DFT results

When an O atom (bonded to 1 In, 1 Ga and 1 Zn; 2.32 Å from the defect) at an O vacancy holding one H (charge -1; as H on metal; the missing O was bonded to 2 Ga and 1 Zn; nearest metals Ga at 1.4 Å, Ga at 1.4 Å, Zn at 1.9 Å, Ga at 3.8 Å and In at 3.8 Å) in a-InGaZnO4 (low density, 5.24 g/cc) is calculated with LAK on r2SCAN geometries (remark: such values missed their lab check; a learned potential made the glass; metals trap two of the electrons, and in HSE06 such forms are almost never as stable as charge +1), the quadrupole coupling C_Q of ¹⁷O is -6.59 MHz. We ran ωB97M(2)//PBE0-D3(BJ) on the gas-phase reaction GaCl → Ga + Cl (remark: not checked against measurements) and found that its bond dissociation enthalpy at 298 K is 460.6 kJ/mol. We ran r2SCAN on r2SCAN+rVV10 geometries on a Cl atom (in Cl3Ge; bonded to Ge, and to Si of the surface) of reacted GeCl4 (split into Cl3Ge (on Co and Si) and Cl (on Co and Si)) on clean Si-Co-Si trilayer-terminated CoSi2(111) (coverage 0.91 per nm²) (remark: other products may be lower) and found that its Bader charge of Cl (ground state) is -0.68 e, its Bader charge of Cl (with the core hole, counting its charge) is -0.07 e and its adsorbate's gain of Bader electrons with the core hole (which overstates the charge transfer) is 0.55. We ran r2SCAN+rVV10//rev-vdW-DF2 on N2H4* + F* → NH2NH* + HF* on Mo(110) predosed to 10.7 F per nm² (1.12 nm² cell) (remark: the same calculation in rev-vdW-DF2 missed its lab check on clean surfaces' barriers; the layer has a lower arrangement that the search missed; the layer rearranges into a higher form than its reference, and a lower one may exist) and found that its energy of the transition state less that on the clean surface, both relative to the gas is 0.26 eV. When one H2O molecule in amorphous Ta3N5 is calculated with PBE0-D3(BJ) on r2SCAN+rVV10 geometries (remark: not checked against measurements; a learned potential made the glass; for the intact gas, which may also react with the glass), the solution energy at the lowest site (from the free gas, negative if bound, median over 5 cells) is -0.53 eV. We ran r2SCAN + Boltzmann transport with a constant mean free path on BaTl4 in C2/m (r2SCAN structure, axes b < c < a) (remark: not checked against measurements) and found that its transverse orbital magnetoresistance Δρ/ρ (averaged over three axes, with field times mean free path at 100 T nm) is 5.5 %, its transverse orbital magnetoresistance Δρ/ρ (averaged over three axes, with field times mean free path at 1000 T nm) is 120 %, its longitudinal orbital magnetoresistance Δρ/ρ (averaged over three axes, with field times mean free path at 100 T nm) is 2.8 % and its longitudinal orbital magnetoresistance Δρ/ρ (averaged over three axes, with field times mean free path at 1000 T nm) is 42 %. When one Ne atom in sp²-bonded amorphous BN (at one cell's bottleneck, in a ring of 6 B and 6 N atoms, centred 1.88 Å from the nearest atom of the undisturbed glass, closest contact Ne to B 2.17 Å) is calculated with r2SCAN on r2SCAN+rVV10 geometries (remark: not checked against measurements; the glass is a bond-switching model), the barrier to permeation (highest point of the easiest path through the glass, relative to the free gas) is 3.08 eV. When the mean line of the regular Si atoms inside the amorphous SiO2 on the channel's upper face in a stack of HfO2 with an interfacial layer of SiO2 on Si0.75Ge0.25(001) strained to match silicon is calculated with PBEsol on HSE06 geometries (remark: one small model of the interface; the alloy is an ordered stand-in; the frozen core made Si's shifts 12% too large in test molecules), the standard deviation over atoms of the initial-state Si 2p shift is 0.21 eV. When the reaction NiCl2* + Si* → NiCl* + SiCl* on Ni/Si-terminated NiSi(111) is calculated with r2SCAN+rVV10//rev-vdW-DF2 (remark: the same calculation in rev-vdW-DF2 missed its lab check), the activation barrier from the separately adsorbed reactants is 0.68 eV. We ran r2SCAN + T-matrix on a Pt substitutional on C in zincblende silicon carbide (neutral) (remark: not checked against measurements) and found that its resonant phonon-scattering frequency is 3.2 THz. When the third transition state in the aqueous cleavage of the Si-N bond of Si(NH2)2(OH)-NHSiH3 (a cluster model of silicon nitride) by OH⁻ with N(CH3)4⁺ (3 further explicit waters, etchant at 1 mol/L, its parts already together, associative path; at this point: Si-N breaks) is calculated with ωB97M-V/SMD//B3LYP-D4, the Si-N Wiberg bond order (bond to the leaving group) is 0.19, the intrinsic atomic orbital charge on the central Si is 1.79 e and the intrinsic atomic orbital charge on the leaving N is -0.99 e. We ran DFT (r2SCAN) on a Ga atom (bonded to 4 O; 3.52 Å from the defect) at an O vacancy (charge 0; the missing O was bonded to 2 Ga and 1 Zn; nearest metals Ga at 1.5 Å, Ga at 1.6 Å, Zn at 2.1 Å, Zn at 3.4 Å and Ga at 3.5 Å) in amorphous In-Ga-Zn oxide (In:Ga:Zn = 1:2:1) (remark: not checked against measurements; a learned potential made the glass; with the core hole its sign may differ) and found that its initial-state Ga 1s binding-energy shift (relative to its element's mean in the defect-free film) is -0.22 eV and its initial-state Ga 1s binding-energy shift (relative to the same atom without the defect) is 0.07 eV. When the gas-phase reaction GeMe3Cl → GeMe2Cl + Me is calculated with a collision-limit estimate on ωB97M(2)//PBE0-D3(BJ) (remark: not checked against measurements), the log10 of an upper bound on the high-pressure rate constant in s⁻¹ (200 °C) is -18.9, the log10 of an upper bound on the high-pressure rate constant in s⁻¹ (300 °C) is -12.3 and the log10 of an upper bound on the high-pressure rate constant in s⁻¹ (400 °C) is -7.7. When an O atom (bonded to C, and to Al and Ru of the surface) of intact adsorbed acetic acid on clean RuAl(110) (coverage 1.00 per nm²) is calculated with r2SCAN ΔSCF on r2SCAN+rVV10 geometries (remark: not checked against measurements), the core-level O 1s binding-energy shift (relative to O bonded to C in gaseous AcOH, after adding the adsorbate-free surface's work function) is -1.98 eV, the initial-state part of the O 1s shift (relative to O bonded to C in gaseous AcOH, after adding the adsorbate-free surface's work function) is 1.98 eV and the final-state (screening) part of the O 1s shift (relative to O bonded to C in gaseous AcOH, after adding the adsorbate-free surface's work function) is -3.96 eV. When the gas-phase dissociative electron attachment e⁻ + Mo(iPrCp)2H → Mo(iPrCp)H + iPrCp⁻ is calculated with B2GP-PLYP-D3(BJ)//ωB97X-D3(BJ) (remark: not checked against measurements; a ground state's spin is unsure), the thermochemical threshold energy at 0 K is 3.53 eV. We ran hybrid DFT (HSE06) on a N substitutional on O next to an O-site vacancy in β-gallium(III) oxide (in its lowest form at each charge) (remark: the supercell may bias an open shell's anisotropy; not checked against measurements) and found that its slope of the formation energy with tensile biaxial strain in the (001) plane (charge +2, Fermi level at the valence band top) is -103 meV/% and its slope of the formation energy with tensile strain under uniaxial stress along [100] (charge +2, Fermi level at the valence band top) is -8 meV/%. We ran r2SCAN+rVV10 on tetragonal (P42/nmc) ZrO2 with Al on 12.5% of the cation sites and Mo on 6.25% of the cation sites (stress-free, one quasi-random Zr26Al4Mo2O64 cell) (remark: the tetragonal cell is distorted, and is tetragonal only on average) and found that its mean Born effective charge of Al is 3.30 e, its mean Born effective charge of Zr is 5.36 e, its mean Born effective charge of Mo is 6.22 e and its mean Born effective charge of O is -2.58 e. We ran r2SCAN-D4//ωB97X-D3(BJ) on the gas-phase dissociative electron attachment e⁻ + NbMe5 → NbMe4⁻ + CH3 (remark: not checked against measurements) and found that its thermochemical threshold energy at 0 K is 1.17 eV. We ran PBEsol ΔSCF on r2SCAN+rVV10 geometries on a surface In atom (bonded to 5 O, and to S of the adsorbate; 0.8 Å below the adsorbate-free surface's top heavy atom; one of 2 alike) beside reacted EtSH (split into C2H5S (on In) and H (on O)) on clean (111) facet of bixbyite-structured In2O3 (coverage 0.56 per nm²) (remark: its lab check passed, but had no case like this; other products may be lower) and found that its core-level In 3d5/2 binding-energy shift (relative to the substrate's own line) is 0.05 eV. When Ge–Ge bond cleavage in Ge(GeH3)(OH)2-GeH3 (Ge cluster model) by H2O, assisted by H3PO4, in aqueous solution (3 further explicit waters, etchant at 1 mol/L, direct path with no adduct) is calculated with ωB97M-V/C-PCM//B3LYP-D4 (remark: this method missed its lab check; in ωB97M-V/SMD it lies below a neighboring minimum, so is no barrier from that side), the Gibbs energy of the first transition state relative to the separated reactants (Ge-O forms, Ge-Ge breaks and H transfer, 25 °C) is 138.8 kJ/mol. When perovskite GdScO3 ((001) film at +2% biaxial strain, space group P21/m, pseudocubic axes a ≤ b) is calculated with DFT-LDA (remark: the same calculation in PBEsol on the r2SCAN+rVV10 structure missed its lab check), the optical permittivity along a is 4.93, the optical permittivity along b is 4.68 and the optical permittivity along c is 4.94. When the reaction HfCl4 → HfCl3* + Cl* at a full inhibitor layer of butanethiol (bound by BuSH → C4H9S* + H*; 5.1 per nm²) on bare TiSi2(001) in the C54 phase (1.57 nm² cell) is calculated with r2SCAN+rVV10 (remark: an unconfirmed saddle; the inhibitors move aside, over an unknown barrier; the slab has a lower form), the reacting Hf-Cl distance at the transition state is 3.29 Å, the reacting Hf-Ti distance at the transition state is 3.53 Å and the reacting Cl-Ti distance at the transition state is 2.41 Å. When Ti-substituted Pca2₁ ZrO2, 6.25% of cation sites ((001) film at -2% biaxial strain, one quasi-random Zr30Ti2O64 cell, uniform polarization reversal with the polar and spacer layers swapping roles) is calculated with r2SCAN+rVV10, the volume per cation site (at the transition state) is 32.74 Å³ and the computed band gap (at the transition state) is 3.51 eV. When the removal of one bromine atom from an isolated NbOBr3 molecule to leave NbOBr2 is calculated with r2SCAN-D4//ωB97X-D3(BJ) (remark: not checked against measurements), the bond dissociation energy at 0 K is 3.96 eV.